Calculated properties

[LAK on r2SCAN geometries] amorphous In-Zn oxide (In:Zn = 1:3), O atom (bonded to 1 In and 3 Zn; 3.36 Å from the defect) at an O vacancy (charge 0; the missing O was bonded to 1 In and 3 Zn; nearest metals Zn at 1.8 Å, Zn at 1.8 Å, Zn at 1.8 Å, In at 2.2 Å and Zn at 3.1 Å) (remark: such values missed their lab check; a learned potential made the glass; includes a lasting rearrangement of the glass; the sign means little, as η is near 1): C_Q (e²qQ/h) of ¹⁷O = 1.53 MHz
[HSE06 on r2SCAN geometries] amorphous In-Ga-Zn-O (In:Ga:Zn = 2:2:1), O atom (bonded to 3 In and 1 Zn at 1.98 to 2.26 Å), quenched structure 2, no defects (remark: such values missed their lab check; a learned potential made the glass): C_Q (e²qQ/h) of ¹⁷O = 3.04 MHz
[r2SCAN with semicore states] amorphous In-Ga-Zn-O (In:Ga:Zn = 1:1:2), O atom (bonded to 2 Ga and 1 Zn at 1.84 to 2.00 Å) (the lower in coupling of 2 such), quenched structure 5, no defects (remark: such values missed their lab check; a learned potential made the glass): C_Q (e²qQ/h) of ¹⁷O = 5.29 MHz
[r2SCAN meta-GGA] amorphous In2O3 (a-In2O3), O atom (bonded to 4 In; 3.47 Å from the defect) at an O vacancy (charge 0; the missing O was bonded to 4 In; nearest metals In at 1.6 Å, In at 1.8 Å, In at 2.4 Å, In at 2.5 Å and In at 3.7 Å) (remark: such values missed their lab check; a learned potential made the glass; the sign means little, as η is near 1): C_Q (e²qQ/h) of ¹⁷O = -2.69 MHz, asymmetry parameter of the nuclear quadrupole interaction = 0.90
[r2SCAN with semicore states] amorphous InGaZnO4 (cooled at 270 K/ps), O atom (bonded to 1 In, 1 Ga and 2 Zn at 1.84 to 2.16 Å), defect-free, quenched sample 5 (remark: such values missed their lab check; a learned potential made the glass): C_Q (e²qQ/h) of ¹⁷O = -2.61 MHz
[HSE06 on r2SCAN geometries] amorphous In-Ga oxide (In:Ga = 1:1), O atom (bonded to 2 In and 1 Ga; 2.73 Å from the defect) at interstitial H (charge +1; as a hydroxyl; nearest metals In at 2.7 Å, In at 2.7 Å, Ga at 2.8 Å, In at 2.8 Å and In at 2.9 Å) (remark: such values missed their lab check; a learned potential made the glass; includes a lasting rearrangement of the glass): C_Q (e²qQ/h) of ¹⁷O = 5.39 MHz
[LAK on r2SCAN geometries] amorphous indium gallium oxide with an atomic In:Ga ratio of 3:1, O atom (bonded to 2 In and 1 Ga; 3.10 Å from the defect) at interstitial H (charge +1; as a hydroxyl; nearest metals Ga at 2.5 Å, In at 2.7 Å, Ga at 2.9 Å, Ga at 3.2 Å and In at 3.2 Å) (remark: such values missed their lab check; a learned potential made the glass): C_Q (e²qQ/h) of ¹⁷O = 4.84 MHz
[r2SCAN meta-GGA] amorphous In-Ga-Zn-O (In:Ga:Zn = 1:3:2), O atom (bonded to 1 In, 1 Ga and 1 Zn; 3.36 Å from the defect) at interstitial H (charge -1; as H on metal; nearest metals Ga at 1.6 Å, Zn at 2.0 Å, Ga at 2.6 Å, Ga at 2.9 Å and Ga at 3.0 Å) (remark: such values missed their lab check; a learned potential made the glass; usually not the lowest form at this charge): C_Q (e²qQ/h) of ¹⁷O = 4.76 MHz, asymmetry parameter of the nuclear quadrupole interaction = 0.88